First-principles data

Within r2SCAN, against HSE06's band edges, the Al_Si defect in SiSe2 in I-43m, #217 is found to have a dopant acceptor level above the valence-band top of 0.84 eV and a defect's deepest level, from the nearer band edge of 0.84 eV.
Within r2SCAN, against HSE06's band edges, the Pb_Bi defect in Ag3BiCl6 in R-3, #148 is found to have a dopant acceptor level above the valence-band top of 0.93 eV and a defect's deepest level, from the nearer band edge of 0.93 eV.
Within r2SCAN+rVV10, against HSE06's band edges, the S_Cl defect in K2PbSnBr2Cl4 in P21/c, #14 is found to have a dopant acceptor level above the valence-band top of 0.55 eV and a defect's deepest level, from the nearer band edge of 0.55 eV.
The As_Se defect in Ca3SnSe4 in P2/c, #13 was studied in r2SCAN, against HSE06's band edges, where its dopant acceptor level above the valence-band top equals 0.60 eV and its defect's deepest level, from the nearer band edge equals 0.60 eV.
Ca on La's site in La2MgPtO6 in P21/c was studied in r2SCAN+rVV10, against HSE06's band edges, where its dopant acceptor level above the valence-band top equals 0.57 eV and its defect's deepest level, from the nearer band edge equals 0.57 eV.
Within r2SCAN, against HSE06's band edges, the B_C defect in AlSi3C3N in P3m1, #156 is found to have a dopant acceptor level above the valence-band top of 0.84 eV and a defect's deepest level, from the nearer band edge of 0.84 eV.
Ge on As's site in Al6As4S3 in Cmc21 was studied in r2SCAN+rVV10, against HSE06's band edges, where its dopant acceptor level above the valence-band top equals 0.76 eV and its defect's deepest level, from the nearer band edge equals 0.76 eV.
The Na_Sr defect in Sr2RhTaO6 in P21/c, #14 was studied in r2SCAN, against HSE06's band edges, where its dopant acceptor level above the valence-band top equals 0.40 eV and its defect's deepest level, from the nearer band edge equals 0.40 eV.
Within r2SCAN, against HSE06's band edges, the Li_Mg defect in MgHgO2 in R-3m, #166 is found to have a dopant acceptor level above the valence-band top of 0.80 eV and a defect's deepest level, from the nearer band edge of 0.80 eV.
Within r2SCAN, against HSE06's band edges, the K_Ba defect in Ba2OTe in P4/nmm, #129 is found to have a dopant acceptor level above the valence-band top of 0.58 eV and a defect's deepest level, from the nearer band edge of 0.58 eV.
The Zn_In defect in CdIn2O2Br4 in P21/c, #14 was studied in r2SCAN+rVV10, against HSE06's band edges, where its dopant acceptor level above the valence-band top equals 1.48 eV and its defect's deepest level, from the nearer band edge equals 1.48 eV.
Within r2SCAN+rVV10, against HSE06's band edges, the Li_Mg defect in Mg2CdTe3 in Cmc21, #36 is found to have a dopant acceptor level above the valence-band top of 0.49 eV and a defect's deepest level, from the nearer band edge of 0.49 eV.
The Ca_Y defect in NaY2CuO4 in P-3m1, #164 was studied in r2SCAN, against HSE06's band edges, where its dopant acceptor level above the valence-band top equals 0.56 eV and its defect's deepest level, from the nearer band edge equals 0.56 eV.
The Sb_Te defect in K2PtTe2 in Immm, #71 was studied in r2SCAN, against HSE06's band edges, where its dopant acceptor level above the valence-band top equals 1.11 eV and its defect's deepest level, from the nearer band edge equals 0.42 eV.
Within r2SCAN, against HSE06's band edges, the Li_Mg defect in Mg2SeS in P-6m2, #187 is found to have a dopant acceptor level above the valence-band top of 0.20 eV and a defect's deepest level, from the nearer band edge of 0.20 eV.
The C_N defect in GeWSiN4 in R3m, #160 was studied in a hydrogen-like model (on r2SCAN+rVV10's band mass) (remark: a hydrogen-like estimate), where its dopant acceptor level above the valence-band top equals 0.23 eV and its defect's deepest level, from the nearer band edge equals 0.23 eV.